Simulation summary

tetragonal Nb$_{54}$C (space group P4/mmm), ISPIN = 1 | DFT-r2SCAN | formation energy: 0.0 eV per atom
orthorhombic SbSO$_4$F$_3$ (space group P2$_1$2$_1$2$_1$) | HSE06+D3 | magnetic moment: 0.0 μB per atom
BaSrRuO4 (space group I4mm) | DFT-r2SCAN | density: 6.37 g/cm³ | energy above competing phases: 19 meV/atom | cohesive energy: 5.38 eV/atom | states at Fermi level: 0.25 per eV per atom
orthorhombic perovskite IrCaO$_3$, (010) surface, slab: large | learned potential, on a structure that it relaxed and DFT didn't | adsorption energy of OH by a learned potential, on a structure that it relaxed and DFT didn't: 0.27 eV | adsorption energy of OOH by a learned potential, on a structure that it relaxed and DFT didn't: 3.54 eV | adsorption energy of OH less that of OOH by a learned potential, on a structure that it relaxed and DFT didn't: -3.264 eV
monoclinic CaKAsTe$_3$ (space group P2$_1$/c), (100) surface | r2SCAN+rVV10 | surface energy: 0.2 J/m²
YZr3N4 (space group Cmmm) | DFT-r2SCAN (remark: 100% if the elements aren't told apart) | share of the equilibrium shape on its main form of face: 66 %
rhombohedral LuNaO$_2$ (space group R$\bar{3}$m) | r2SCAN+rVV10 | volume: 13 Å³ per atom
tetragonal BeCd$_3$Se$_4$ (space group I$\bar{4}$2m) | HSE06+D3 | formation energy: -0.7 eV per atom
BaGd2O4 (space group Pnma) | DFT-HSE06 | magnetic moment: 0.0 μB per atom
ZrIrP (space group Pnma) | DFT-r2SCAN | volume: 15 Å³ per atom
orthorhombic Co$_3$Fe$_2$Th (space group Cmmm) | DFT-r2SCAN | magnetic moment: 1.5 μB per atom
tetragonal GaZnZr$_4$ (space group I422) | DFT-r2SCAN | elongation of the equilibrium shape: 1 | flatness of the equilibrium shape: 1.08 | mean surface energy of the equilibrium shape: 1.78 J/m² | formation energy of a 5 nm particle: -0.079 eV per atom | sphericity of the equilibrium shape: 0.97
monoclinic FeK$_2$F$_5$ (space group C2/m) | Slack's formula on r2SCAN+U's elastic constants | lattice thermal conductivity at 300 K by Slack's formula: 2.2 W/(m K)
SnTaO3 (space group C2), interstitial Ag | a hydrogen-like model (on r2SCAN's band mass) (remark: a hydrogen-like estimate) | defect's donor level by HSE06, below the conduction-band bottom: 0.00 eV | defect's deepest level by HSE06, from the nearer band edge: 0.01 eV
TaCo6Al5 (space group Cmmm) | DFT-r2SCAN | largest atomic moment: 0.88 μB | magnetisation: 0.00 T | size of the spin polarisation at Fermi level: 0.00 % | lead of parallel spins over the best other order: -11 meV per magnetic atom
orthorhombic SnPd$_2$Cs (space group Pmmn) | DFT-r2SCAN | formation energy: -0.4 eV per atom
triclinic W$_4$Er$_2$Tl$_2$LiO$_{16}$ (space group P1) | r2SCAN+U | bulk modulus: 111 GPa
monoclinic Ag$_8$Cd$_3$Ge$_4$TaTe$_{12}$Se$_4$ (space group Cm) | r2SCAN+rVV10 | volume: 30 Å³ per atom
orthorhombic NbTa$_3$C$_4$ (space group Cmmm), neutral C vacancy ($\mathrm{V_{C}}$) | DFT-r2SCAN | change of the net moment by a vacancy: 0.00 μB
rhombohedral VTa$_{11}$N$_{12}$ (space group R32) | DFT-r2SCAN | formation energy: -1.3 eV per atom
cubic FeMn$_2$Si (space group F$\bar{4}$3m), (110) surface | DFT-r2SCAN | adsorption energy of O by r2SCAN: -1.38 eV | adsorption energy of C by r2SCAN: 2.00 eV | adsorption energy of C less that of O by r2SCAN: 3.38 eV
tetragonal GaCd$_2$CuS$_4$ (space group I$\bar{4}$2m), (102) surface | DFT-r2SCAN | surface energy: 0.5 J/m²
trigonal Ga$_6$Cu$_3$Co (space group P3m1), interstitial H atom ($\mathrm{H_{i}}$) | DFT-r2SCAN | binding energy of one added H atom: -0.78 eV | volume that one added H atom takes up: 3.9 Å³ | change of the cell's net moment with one H atom added: 0.00 μB
cubic LuB$_{12}$ (space group Fm$\bar{3}$m), (110) surface | DFT-r2SCAN | surface energy: 2.7 J/m²